Simulation summary

According to DFT (PBE), a ZnPdMg$_2$(110) slab (P4/mmm, no. 123) (6.8-Å-thick slab) has a theoretical band gap E$_g$ of 0.00 eV.
At the DFT (PBEsol) level, a 2D sheet of Ge$_4$H (Cl substituted for the outermost H atoms) (remark: doubtful: the gap is so narrow that the bands may be crossed or inverted) shows a theoretical band gap E$_g$ of 0.10 eV.
At the DFT (PBE) level, a Ga$_2$S$_3$(11$\bar{2}$0) slab (R$\bar{3}$c, no. 167) (6.2-Å-thick slab) shows a theoretical band gap E$_g$ of 1.20 eV. Measurements on bulk Ga2S3 (α) find a band gap of 3.42 eV (77 K, transmission and reflectivity).
At the HSE06@PBE level, SnSiO$_4$ (C2, no. 5) shows a theoretical band gap E$_g$ of 4.32 eV.